formula & symmetry & experimental value & theory & result \\
\hline
CaF$_2$·5H$_2$O & #1 & - & r2SCAN+D3 & ΔE$_f$ -1.6 eV/atom \\
common salt & #160 & NaCl (Fm-3m): band gap = 8.6 eV (298 K) & r2SCAN meta-GGA & calculated minimum direct band gap 5.56 eV \\